Q: What does DFT-r2SCAN give for a (100) film of YZnGa3 (about 8 Å thick, with Sn for the outermost Ga) (remark: doubtful)?
A: The D(E) averaged from about 0.2 eV below to about 0.2 eV above EF is 0.317 states/eV per atom.

Q: What does DFT-r2SCAN give for the orthorhombic W3Ta(010) surface in #71 (4.5 Å thin film)?
A: The D(E) averaged from about 0.2 eV below to about 0.2 eV above EF is 1.122 states/eV per atom.

Q: What does vdW-DF3-opt2 give for the (100) surface of CaAu2Zn5 in Immm (9.5 Å film)?
A: The D(E) averaged from about 0.2 eV below to about 0.2 eV above EF is 0.444 states/eV per atom.

Q: What does DFT-PBEsol give for the monoclinic Ti3Nb2C5(100) surface in #12 (17.8 Å thin film)?
A: The D(E) averaged from about 0.2 eV below to about 0.2 eV above EF is 0.318 states/eV per atom.

Q: What does r²SCAN+SOC give for an isolated sheet of monoclinic ZrTe3 in #11 (3 layers thick)?
A: The D(E) averaged from about 0.2 eV below to about 0.2 eV above EF is 0.260 states/eV per atom.

Q: What does r²SCAN+SOC give for the tetragonal Ga4Ti2Ca(100) surface in #139 (6.8 Å thin film)?
A: The D(E) averaged from about 0.2 eV below to about 0.2 eV above EF is 0.727 states/eV per atom.

Q: What does r²SCAN+rVV10 give for the trigonal AlAuNiHf(10-10) surface in #164 (7.3 Å thin film)?
A: The D(E) averaged from about 0.2 eV below to about 0.2 eV above EF is 0.625 states/eV per atom.

Q: What does DFT-PBEsol give for the (100) surface of SrNiAs2 in Cmcm (8.7 Å film)?
A: The D(E) averaged from about 0.2 eV below to about 0.2 eV above EF is 0.494 states/eV per atom.

Q: What does DFT-r2SCAN give for a (111) film of CoPt3 (about 11 Å thick, with Zn for the outermost Co)?
A: The D(E) averaged from about 0.2 eV below to about 0.2 eV above EF is 0.888 states/eV per atom, the spin polarisation of the electronic states near the Fermi level is -16.35 % and the largest single-site spin moment (m_max) is 2.271 Bohr magnetons.

Task: estimate the DFT (LDA) result for trigonal BiIn5Ag2Ni2 in #156.
Answer: D(E) averaged from about 0.2 eV below to about 0.2 eV above EF 0.482 states/eV per atom

Task: estimate the DFT (LDA) result for the tetragonal NiPt4Fe4(100) surface in #139 (8.1 Å thin film).
Answer: D(E) averaged from about 0.2 eV below to about 0.2 eV above EF 1.098 states/eV per atom, spin polarisation of the electronic states near the Fermi level -54.26 % and largest single-site spin moment (m_max) 3.009 Bohr magnetons

Task: estimate the vdW-DF-cx result for rhombohedral NbAlC2 in #166.
Answer: D(E) averaged from about 0.2 eV below to about 0.2 eV above EF 0.190 states/eV per atom and Fermi-surface average of vF 6.652 10⁵ m/s